First-principles data

| formula | symmetry | measured | functional | static dielectric constant |
|---|---|---|---|---|
| AlRe3O12 | R3c | - | r2SCANh | 4.3 |
| Sr2TiGeO6 | Fm-3m | - | PBE0 | 37.5 |
| V7SbO20 | P1 | - | r2SCAN+rVV10 | 47.2 |
| beta-NiNb2O6 | - | NiNb2O6 (Pbcn): static permittivity = 22.6 (ceramic, at microwave frequencies) | r2SCAN+U, with HSE06's ε∞ | 29.4 |
| KNbO2 | P63/mmc | - | r2SCANh | 10.8 |
| AgIn3Sb2Te2 | P-4m2 | - | HSEsol | 13.6 |
| CrNbO4 | P-1 | CrNbO4 (P42/mnm): static permittivity = 22 (ceramic, at 4 GHz) | HSEsol | 27.6 |
| In2Ge2O7 | Fd-3m | - | DFT-HSE06 | 21.4 |